## SiC (carborundum) in P6_3mc, B substituting for Si at the C-core basal-plane 30° Shockley partial, 4H polytype, Burgers vector 1/3⟨1-100⟩, line along ⟨11-20⟩, glide plane (0001), core structure: glide set, with its core atoms paired along the line, one defect per 12.3 Å of line
dielectric-dependent r2SCAN hybrid on r2SCAN geometries results
remark: the same calculation in r2SCAN missed its lab check in Si
binding energy to the dislocation in charge state -1 (positive = attractive): 0.29 eV

## Mo (molybdenum) in Im-3m, substitutional Mn on the Mo site at the 1/2⟨111⟩ 71° mixed dislocation, slip vector 1/2⟨111⟩ on (110), line sense along ⟨111⟩, one defect per 8.1 Å of dislocation length
RPBE on PBEsol geometries results
remark: the same calculation in r2SCAN missed its lab check in other metals
defect–dislocation interaction energy, with attraction counted as positive: 0.78 eV

## Si (elemental silicon) in Fd-3m, Fe dopant on the Si lattice site at the Shockley partial with 90° between its line and Burgers vector, Burgers vector 1/6⟨112⟩, line along ⟨110⟩, glide plane (111), core structure: glide set, with the double-period reconstruction, one defect per 15.4 Å of line
DFT (r2SCAN) results
remark: this method missed its lab check
binding energy to the dislocation in charge state -1 (positive = attractive): 0.95 eV
binding energy to the dislocation in charge state 0 (positive = attractive): 0.98 eV

## GaAs (gallium monoarsenide) in F-43m, As_Ga at the As core of the 90° Shockley partial dislocation, Burgers vector 1/6⟨112⟩, line along ⟨110⟩, glide plane (111), core structure: glide set, with the double-period reconstruction, one defect per 16.0 Å of line
HSE06 on r2SCAN geometries results
remark: the same calculation in r2SCAN missed its lab check in Si; includes the potential of a charged line, which depends on the cell
defect–dislocation binding energy at midgap E_F, q = -2 at the core and q = +1 in the bulk, positive for attraction: 1.16 eV